Simulation summary

Fe_Ga near the a-Al₂O₃/a-InGa₃Zn₂O₈ interface, 0.4 Å deep in the a-InGa₃Zn₂O₈ layer measured from interface 1, bonded to 4 O by r2SCAN (remark: one site in one model; shallow levels aren't counted; includes a wider rearrangement of the stack) => stable charge state at the a-InGa₃Zn₂O₈ VBM 3 e, most stable charge state when E_F lies at the CBM of a-InGa₃Zn₂O₈ 0.00 e
In_Hf near the a-HfO₂/a-InGa₃Zn₂O₈ interface, 1.4 Å deep in the a-HfO₂ layer measured from interface 2, bonded to 6 O by HISS (remark: one site in one model; shallow levels aren't counted) => stable charge state at the a-InGa₃Zn₂O₈ VBM 1 e, most stable charge state when E_F lies at the CBM of a-InGa₃Zn₂O₈ -1 e